Calculated properties

| crystal | space group | functional | remark | energy of mixing from GeSe2 and GeS2 in the Fdd2 structure [meV/atom] |
|---|---|---|---|---|
| GeSSe | Cc, no. 9 | PBEsol | doubtful: it includes the strain energy of another functional's geometry | 0.147 |